tetragonal PbPdF4 in I4/mcm by PBE0 -> net magnetic moment μ 0.00 μB per atom
orthorhombic Sc3RhO in Cmcm by r²SCAN -> net magnetic moment μ 0.00 μB per atom
wurtzite InP in P63mc by HSE06+D3 -> net magnetic moment μ 0.00 μB per atom
cubic Sr3Ge4O12 in Im-3m by r²SCAN (remark: the magnetic order is undecided) -> net magnetic moment μ 0.10 μB per atom
tetragonal Sr2Ca2Sb2O in I4/mmm by r²SCAN -> net magnetic moment μ 0.00 μB per atom
cubic Cd2Sb2O7 in Fd-3m by HSE -> net magnetic moment μ 0.00 μB per atom
cubic HfMoTc2 in Fm-3m by r²SCAN -> net magnetic moment μ 0.00 μB per atom
orthorhombic Y3InO6 in Pnnm by r²SCAN -> net magnetic moment μ 0.00 μB per atom